First-principles data

Task: estimate the r²SCAN result for a (112̄0)-oriented surface of trigonal MoSiC₂ [P3m1] (film thickness 9.3 Å).
Answer: DOS near EF (about ±0.2 eV) 0.344 states/eV per atom

Q: What does GGA-PBE give for a (100)-oriented surface of monoclinic Co₃NiSi₄ [P2₁] (film thickness 8.9 Å)?
A: The DOS near EF (about ±0.2 eV) is 0.759 states/eV per atom.